Calculated properties

harmonic transition-state theory on optB88-vdW//rev-vdW-DF2 run on reaction CH3OH* → CH3* + OH* on Ru(10-15) precovered with 0.6 cymene per nm², 1.69 nm² cell, cymene: p-cymene (remark: the same calculation in rev-vdW-DF2 missed its lab check on clean surfaces' barriers; the search may have missed a lower arrangement of the layer) finished: log10 k_fwd (s⁻¹) at 200 °C = -1.5, log10 k_fwd (s⁻¹) at 300 °C = 1.2, log10 k_fwd (s⁻¹) at 400 °C = 3.1, log10 kb (s⁻¹ per site, unit coverages) at 300 °C = -11.2, base-10 logarithm of the reaction probability per incident gas molecule at 300 °C, if not blocked by the layer = -6.9
harmonic transition-state theory on RPBE//rev-vdW-DF2 run on the reaction AlH(CH3)2* → AlH(CH3)* + CH3* on Al/Cu-terminated θ-CuAl2(101) (remark: it probably has a faster way to split) finished: log10 k_fwd (s⁻¹) at 200 °C = 8.3, log10 k_fwd (s⁻¹) at 300 °C = 8.9, log10 k_fwd (s⁻¹) at 400 °C = 9.4, log10 kb (s⁻¹ per site, unit coverages) at 300 °C = 8.3, log10 of the reactive sticking coefficient at 300 °C = -1.9
harmonic transition-state theory on optB88-vdW//rev-vdW-DF2 run on reaction of Al(N(CH3)2)3* with ZrF4* to Al(N(CH3)2)3F* + ZrF3* on the Al-terminated (110) face of D023 ZrAl3 (remark: the same calculation in rev-vdW-DF2 missed its lab check on barriers) finished: log10 of the forward reaction rate per site in s⁻¹ at unit coverages and 200 °C = -2.5, log10 of the forward reaction rate per site in s⁻¹ at unit coverages and 300 °C = 0.3, log10 of the forward reaction rate per site in s⁻¹ at unit coverages and 400 °C = 2.4, log10 kb (s⁻¹ per site, unit coverages) at 300 °C = 8.7
harmonic transition-state theory on RPBE//rev-vdW-DF2 run on reaction Ni(CH3NC(CH3)NCH2)(Me-amd)* → Ni(Me-amd)* + CH3NC(CH3)NCH2* on Ni/Si-terminated NiSi(010) (axes b < a < c), Me-amd: N,N'-dimethylacetamidinate (remark: the surface itself rearranges; the path may rise further; may include a sideways shift of the top layer, which this method favours; only an estimate, as no saddle converged) finished: log10 k_fwd (s⁻¹) at 200 °C = 11.5, log10 k_fwd (s⁻¹) at 300 °C = 11.6, log10 k_fwd (s⁻¹) at 400 °C = 11.7
harmonic transition-state theory on r2SCAN+rVV10//rev-vdW-DF2 run on Si3H8* → SiH3SiH2* + SiH3* on silicon-terminated tetragonal WSi2(112) with 12.9 preadsorbed O/nm², 1.24 nm² surface supercell (remark: the same calculation in rev-vdW-DF2 missed its lab check on clean surfaces' barriers; the surface itself rearranges; it may split as it lands; the layer rearranges into a higher form than its reference, and a lower one may exist; may include a further rebuilding of the surface; a lower path may have been missed; no saddle, and the path may rise further) finished: log10 k_fwd (s⁻¹) at 200 °C = -18.3, log10 k_fwd (s⁻¹) at 300 °C = -12.9, log10 k_fwd (s⁻¹) at 400 °C = -9.1
harmonic transition-state theory on r2SCAN+rVV10//rev-vdW-DF2 run on CH3C(O)CHC(CH2)O* + O* → CH2C(O)CHC(CH2)O* + OH* on Rh(100) (remark: the same calculation in rev-vdW-DF2 missed its lab check on barriers; a lower path, on which other bonds change too, may exist) finished: log10 of the forward reaction rate per site in s⁻¹ at unit coverages and 200 °C = 3.1, log10 of the forward reaction rate per site in s⁻¹ at unit coverages and 300 °C = 4.8, log10 of the forward reaction rate per site in s⁻¹ at unit coverages and 400 °C = 6.0, log10 kb (s⁻¹ per site, unit coverages) at 300 °C = 0.6
harmonic transition-state theory on optB88-vdW//rev-vdW-DF2 run on reaction Al(acac)I* → Al(acac)* + I* on Al/Cu-terminated η2-CuAl(001) (axes b < c < a), acac: acetylacetonate (remark: the same calculation in rev-vdW-DF2 missed its lab check on barriers) finished: log10 k_fwd (s⁻¹) at 200 °C = 8.0, log10 k_fwd (s⁻¹) at 300 °C = 8.8, log10 k_fwd (s⁻¹) at 400 °C = 9.3, log10 kb (s⁻¹ per site, unit coverages) at 300 °C = 11.4
harmonic transition-state theory on r2SCAN+rVV10//rev-vdW-DF2 run on the reaction MoO2(acac)2* → MoO2(acac)* + acac* on Mo(110) precovered with 14.3 Zn per nm², 1.75 nm² cell, acac: acetylacetonate (remark: the same calculation in rev-vdW-DF2 missed its lab check on clean surfaces' barriers; DFT didn't follow the whole path; may be too fast, as any rise to the separated fragments isn't counted) finished: log10 k_fwd (s⁻¹) at 200 °C = 2.5, log10 k_fwd (s⁻¹) at 300 °C = 4.4, log10 k_fwd (s⁻¹) at 400 °C = 5.8, log10 of the reactive sticking coefficient at 300 °C = 0.0
harmonic transition-state theory on rev-vdW-DF2 run on Hf(CH3) + H → Hf + CH4, all adsorbed, on Si-terminated HfSi(210) (axes b < c < a) (remark: this method missed its lab check on barriers; the saddle is only one stage's, and another may be higher; a lower minimum lies just before the saddle; DFT didn't follow the whole path) finished: log10 of the forward reaction rate per site in s⁻¹ at unit coverages and 200 °C = 4.7, log10 of the forward reaction rate per site in s⁻¹ at unit coverages and 300 °C = 6.3, log10 of the forward reaction rate per site in s⁻¹ at unit coverages and 400 °C = 7.5
harmonic transition-state theory on optB88-vdW//rev-vdW-DF2 run on reaction Al(C2H5)3* → Al(C2H5)2* + C2H5* on Al-terminated Al3Ti(110) precovered with 2.9 CH3CH(CH3)O per nm², 1.4 nm² surface supercell (remark: the same calculation in rev-vdW-DF2 missed its lab check on clean surfaces' barriers; an adsorbed state may be short-lived; the layer rearranges into a lower form than its reference; may be too fast, as any rise to the separated fragments isn't counted) finished: log10 k_fwd (s⁻¹) at 200 °C = 6.3, log10 k_fwd (s⁻¹) at 300 °C = 7.0, log10 k_fwd (s⁻¹) at 400 °C = 7.5
harmonic transition-state theory on r2SCAN+rVV10//rev-vdW-DF2 run on CoCl2* → CoCl* + Cl* on H-precovered Co/Si-terminated CoSi(100) (15.4 H/nm²), 1.17 nm² surface supercell (remark: the same calculation in rev-vdW-DF2 missed its lab check on clean surfaces' barriers; the barrier may be too high, as the path starts above the reactants' lowest state; the energy of spin polarization is rev-vdW-DF2's; the slab's lower magnetic state isn't used; may be off by tenths of an eV, from the treatment of spin) finished: log10 k_fwd (s⁻¹) at 200 °C = 1.0, log10 k_fwd (s⁻¹) at 300 °C = 3.1, log10 k_fwd (s⁻¹) at 400 °C = 4.6
harmonic transition-state theory on rev-vdW-DF2 run on SiH3CH3* → SiH2CH3* + H* on F-precovered, Si-terminated tetragonal MoSi2(112) (16.9 F/nm²), 1.24 nm² surface supercell (remark: this method missed its lab check on clean surfaces' barriers; the surface itself rearranges; the layer has a lower arrangement that the search missed; the layer rearranges into a higher form than its reference, and a lower one may exist; may include a further rebuilding of the surface; only an estimate, as no saddle converged) finished: log10 k_fwd (s⁻¹) at 200 °C = -4.8, log10 k_fwd (s⁻¹) at 300 °C = -2.0, log10 k_fwd (s⁻¹) at 400 °C = -0.1
harmonic transition-state theory on r2SCAN+rVV10//rev-vdW-DF2 run on reaction SiH3Cl* → SiH2Cl* + H* on Si-terminated CoSi2(111) precovered with 2.7 Me-amd per nm², 1.49 nm² cell, Me-amd: N,N'-dimethylacetamidinate (remark: the same calculation in rev-vdW-DF2 missed its lab check on clean surfaces' barriers; the layer has a lower arrangement that the search missed; DFT didn't follow the whole path) finished: log10 k_fwd (s⁻¹) at 200 °C = 8.4, log10 k_fwd (s⁻¹) at 300 °C = 9.1, log10 k_fwd (s⁻¹) at 400 °C = 9.5
harmonic transition-state theory on rev-vdW-DF2 run on reaction AlH3(N(CH3)3)* → AlH2(N(CH3)3)* + H* on Al/Ir-terminated IrAl(110) precovered with 6.8 Cl per nm², 1.02 nm² surface supercell (remark: this method missed its lab check on clean surfaces' barriers; it may split as it lands; the saddle has no imaginary mode on a rigid slab; may be too fast, as any rise to the separated fragments isn't counted) finished: log10 k_fwd (s⁻¹) at 200 °C = 11.8, log10 k_fwd (s⁻¹) at 300 °C = 11.9, log10 k_fwd (s⁻¹) at 400 °C = 12.0
harmonic transition-state theory on RPBE//rev-vdW-DF2 run on decomposition of (CH3)3CNH2* into CH3C(CH2)(CH3)NH2* and H* over Ir(111) with MeCp preadsorbed at 1.9 × 10¹⁴ cm⁻², 1.61 nm² surface supercell (remark: may be too fast, as any rise to the separated fragments isn't counted; the reactant is unbound in this method, so this means little) finished: log10 k_fwd (s⁻¹) at 200 °C = 0.8, log10 k_fwd (s⁻¹) at 300 °C = 2.8, log10 k_fwd (s⁻¹) at 400 °C = 4.2
harmonic transition-state theory on r2SCAN+rVV10//rev-vdW-DF2 run on the reaction Rh(Cp)* → Rh(cyclo[CCHCHCHCH])* + H* on Si-terminated MnP-type RhSi(011) (axes b < a < c) precovered with 15.2 Si per nm², 1.58 nm² cell (remark: the same calculation in rev-vdW-DF2 missed its lab check on clean surfaces' barriers; the surface itself rearranges) finished: log10 k_fwd (s⁻¹) at 200 °C = 0.2, log10 k_fwd (s⁻¹) at 300 °C = 2.3, log10 k_fwd (s⁻¹) at 400 °C = 3.8
harmonic transition-state theory on optB88-vdW//rev-vdW-DF2 run on the reaction Ni(CH3C(O)CHC(CH2)O)(acac)* → Ni(acac)* + CH3C(O)CHC(CH2)O* on Al-terminated Ni2Al3(10-11), acac: acetylacetonate (remark: the same calculation in rev-vdW-DF2 missed its lab check on barriers; the barrier may be far too high, as the path may not begin at the reactant's lowest pose) finished: log10 k_fwd (s⁻¹) at 200 °C = 3.7, log10 k_fwd (s⁻¹) at 300 °C = 5.4, log10 k_fwd (s⁻¹) at 400 °C = 6.5, log10 kb (s⁻¹ per site, unit coverages) at 300 °C = -10.8
harmonic transition-state theory on rev-vdW-DF2 run on bond scission of adsorbed CH3C(CH)O that gives CH3C(C)O* and H* on platinum (111) (remark: this method missed its lab check on barriers) finished: log10 k_fwd (s⁻¹) at 200 °C = 7.3, log10 k_fwd (s⁻¹) at 300 °C = 8.5, log10 k_fwd (s⁻¹) at 400 °C = 9.3, log10 kb (s⁻¹ per site, unit coverages) at 300 °C = 4.9
harmonic transition-state theory on rev-vdW-DF2 run on CH2OH* → CHOH* + H* on Si-terminated ZrSi2(021) (c < a < b) (remark: this method missed its lab check on barriers) finished: log10 k_fwd (s⁻¹) at 200 °C = 1.7, log10 k_fwd (s⁻¹) at 300 °C = 3.6, log10 k_fwd (s⁻¹) at 400 °C = 4.9, log10 kb (s⁻¹ per site, unit coverages) at 300 °C = 6.3
harmonic transition-state theory on r2SCAN+rVV10//rev-vdW-DF2 run on surface reaction TaBr5* → TaBr4* + Br* over Si-terminated TaSi2(10-12) with a preadsorbed Br density of 6.5 per nm², 1.53 nm² surface supercell (remark: the same calculation in rev-vdW-DF2 missed its lab check on clean surfaces' barriers; only an estimate, as no saddle converged; may be too fast, as any rise to the separated fragments isn't counted) finished: log10 k_fwd (s⁻¹) at 200 °C = -3.8, log10 k_fwd (s⁻¹) at 300 °C = -0.9, log10 k_fwd (s⁻¹) at 400 °C = 1.2, base-10 logarithm of the reaction probability per incident gas molecule at 300 °C, if not blocked by the layer = -14.0
harmonic transition-state theory on r2SCAN+rVV10//rev-vdW-DF2 run on the reaction AlH2(iPr-amd)* → AlH(iPr-amd)* + H* on Co(0001), iPr-amd: N,N'-diisopropylacetamidinate (remark: the same calculation in rev-vdW-DF2 missed its lab check on barriers; its magnetic state may differ from rev-vdW-DF2's) finished: log10 k_fwd (s⁻¹) at 200 °C = 13.0, log10 k_fwd (s⁻¹) at 300 °C = 13.1, log10 k_fwd (s⁻¹) at 400 °C = 13.0, log10 kb (s⁻¹ per site, unit coverages) at 300 °C = 13.1
harmonic transition-state theory on optB88-vdW//rev-vdW-DF2 run on reaction NiCp(NO)* → Ni(NO)* + (Cp)* on Al/Ni-terminated NiAl(110) precovered with 12.8 Al per nm², 0.94 nm² surface supercell (remark: the same calculation in rev-vdW-DF2 missed its lab check on clean surfaces' barriers; the surface itself rearranges; may be too fast, as any rise to the separated fragments isn't counted) finished: log10 k_fwd (s⁻¹) at 200 °C = 12.6, log10 k_fwd (s⁻¹) at 300 °C = 12.7, log10 k_fwd (s⁻¹) at 400 °C = 12.7, log10 of the reactive sticking coefficient at 300 °C = 0.0
harmonic transition-state theory on optB88-vdW//rev-vdW-DF2 run on elementary step SiCl4(ads) → SiCl3(ads) + Cl(ads) on SiCl-precovered (3.8 nm⁻²) δ-Ni2Si(100) with Ni termination, indexed in the b < a < c setting, 1.05 nm² surface supercell (remark: the same calculation in rev-vdW-DF2 missed its lab check on clean surfaces' barriers; the saddle is mainly another motion than the bond's breaking) finished: log10 k_fwd (s⁻¹) at 200 °C = 6.6, log10 k_fwd (s⁻¹) at 300 °C = 7.6, log10 k_fwd (s⁻¹) at 400 °C = 8.2, log10 kb (s⁻¹ per site, unit coverages) at 300 °C = -0.4
harmonic transition-state theory on r2SCAN+rVV10//rev-vdW-DF2 run on reaction Al(CH3)2Cl* → Al(CH3)2* + Cl* on Al-terminated γ-TiAl(110) precovered with 3.7 CH3CH(CH3)O per nm², 1.37 nm² surface supercell (remark: the same calculation in rev-vdW-DF2 missed its lab check on clean surfaces' barriers; an adsorbed state may be short-lived; the layer rearranges into a higher form than its reference, and a lower one may exist; the search may have missed a lower arrangement of the layer; no saddle, as the path falls straight to the products; the slab's lower magnetic state isn't used; may be too fast, as any rise to the separated fragments isn't counted) finished: log10 k_fwd (s⁻¹) at 200 °C = 8.9, log10 k_fwd (s⁻¹) at 300 °C = 8.9, log10 k_fwd (s⁻¹) at 400 °C = 9.0